Simulation summary

* Si-terminated fluorite CoSi2(111) under a thin melt-quenched Ta layer, adlayer density 26 atoms/nm², ensemble average of 2 samples, crystal truncated with its outer layer 0.77 Å above the (Co) layer directly beneath, 2D cell area 147 Å²: r2SCAN + Boltzmann transport (remark: this method missed its lab check on pure metals; a learned potential made the layer; so thin a layer can crystallize, which makes the result depend on the cell) non-specularity 1 − p of electron scattering (0 if specular) 0.737, resistivity increase due to surface scattering times film thickness, per surface, for thick films 13.92 μΩ cm nm
* a-Y2O3/a-SiO2 stack, O atom (bonded to 4 Y at 2.21 to 2.25 Å; 1.3 Å into the amorphous Y2O3 from the interface) in a stack: PBEsol ΔSCF on HSE06 geometries (remark: atoms' shifts narrowly missed their lab check; one small model of the interface) O 1s XPS peak shift towards higher binding energy from the average position inside the amorphous Y2O3 0.40 eV, initial-state shift ΔE_B of the O 1s level relative to its mean in the interior of the amorphous Y2O3 0.14 eV, final-state (relaxation) component of the O 1s chemical shift referenced to the mean peak position inside the amorphous Y2O3 0.26 eV
* TiSnSb [Fddd], r2SCAN structure, axes a < b < c: PBEsol v_F (Fermi-surface average) 4.22 ×10⁵ m/s
* perovskite-type SrTiO3 co-doped on the Ti sublattice with 1 Y and 1 Nb per 4 formula units, most stable configuration found, fully relaxed cell, P1 symmetry: PBEsol (remark: not checked against measurements) calculated band-gap energy 2.77 eV
* zinc-blende InP [F-43m], vacancy of In, charge -1, spin 1, about C2v symmetry, nucleus: In with 4 P at 2.55 to 2.57 Å, 2.56 Å from the atom with the most spin, mean of 6 alike: PBEsol on HSE06 geometries (remark: a lower, rearranged state exists; the ground state is unsure) atomic spin population (Voronoi partitioning) 0.008 electrons
* amorphous SiO2 with 4.1 OH per nm², reaction [C2H3O2]* + MoOF4 → F* + [C2H3O2]MoOF3 at a full inhibitor layer of acetic acid (bound by AcOH + OH* → C2H3O2* + H2O; 3.4 per nm²), less one molecule per cell,, 1.45 nm² cell, gas at 10 Pa: transition-state theory on optB88-vdW//r2SCAN+rVV10 (remark: not checked against measurements; one patch of a glass that a learned potential made; the slab has a lower form; with estimated vibrations) E_a for desorption of the gaseous product (Arrhenius, 400 °C) 1.02 eV, base-10 logarithm of the product desorption rate constant in s⁻¹ at 400 °C 11.7
* the gas-phase reaction Ir(iPr-amd)3 → Ir(iPr-amd)2 + iPr-amd, iPr-amd: N,N'-diisopropylacetamidinato: r2SCAN-D4//PBE0-D3(BJ) (remark: not checked against measurements) bond dissociation energy at 298 K (as an enthalpy) 278.8 kJ/mol
* perovskite SrHfO3 with 1 Nb for Hf and 1 N for O in 8 formula units, lowest arrangement found, stress-free, space group P1, pseudocubic axes a ≤ b ≤ c: PBEsol (remark: the same calculation in PBEsol on the r2SCAN+rVV10 structure missed its lab check) ε_∞,aa 4.61, ε_∞ along b 4.63, c-axis electronic dielectric constant 4.78